Crystal	Symmetry	System	Functional	Remark	Defect formation energy [eV]
YNbO4	P21	neutral O vacancy (next to 2 Nb, 4 O and 2 Y), 24-atom cell, from the pure elements	DFT (LDA)	-	5.86
Be$_{3}$MgO$_{4}$	Cm	neutral Be vacancy ($\mathrm{V_{Be}}$) (site 3 of 3), pure-element reservoirs, 32-atom supercell	PET-OMat-S (machine-learned potential)	-	7.50
ordered Mg$_{0.5}$Hg$_{0.5}$Se	Cm	neutral Hg vacancy ($\mathrm{V_{Hg}}$), +2% biaxial strain in the (10$\bar{1}$0) plane (cubic {211}), 36-atom supercell, referenced to the pure elements	DFT (LDA)	-	2.49
InSnPBr	R3m	neutral Sn vacancy, 28-atom cell, from the pure elements	DFT-PBEsol	-	0.59
ordered W$_{0.5}$Mo$_{0.5}$S$_{0.5}$Se$_{1.5}$	P3m1	neutral Se antisite on the W site ($\mathrm{Se_{W}}$), pure-element reservoirs, 24-atom supercell	PBE+D3(BJ)	-	5.23
ordered In$_{0.5}$GaAl$_{0.5}$O$_{3}$	R3	neutral In vacancy ($\mathrm{V_{In}}$), pure-element reservoirs, 40-atom supercell	DFT-PBE	-	7.37
ordered MgGe$_{0.5}$Si$_{0.5}$O$_{3}$	R3	neutral Mg antisite on the Ge site ($\mathrm{Mg_{Ge}}$), pure-element reservoirs, 40-atom supercell	r2SCAN+rVV10	doubtful: it includes the strain energy of another functional's geometry	2.74
hafnium ditelluride	P$\bar{3}$m1	neutral interstitial F ($\mathrm{F_{i}}$), 27-atom host supercell, Hf-rich regime	DFT-r2SCAN	doubtful: it includes the strain energy of another functional's geometry	-2.13
Al4SeS3	P3m1	neutral Se vacancy, 32-atom cell, from the pure elements	PET-MAD-S 1.6+D3(BJ) (machine-learned potential)	-	3.27
yttrium nitride	F$\bar{4}$3m	neutral N vacancy ($\mathrm{V_{N}}$), 32-atom host supercell, Y-rich regime	SevenNet-0 (machine-learned potential)	-	0.34
ZrTi$_{2}$SSe$_{5}$	P3m1	neutral native Se interstitial ($\mathrm{Se_{i}}$), pure-element reservoirs, 36-atom supercell	DFT-PBE	doubtful: it includes the strain energy of another functional's geometry	2.63
BAlSbAs	P1	neutral As antisite on the Sb site ($\mathrm{As_{Sb}}$) (next to 2 Al and 2 B), pure-element reservoirs, 48-atom supercell	r2SCAN+D4	doubtful: it includes the strain energy of another functional's geometry	-0.66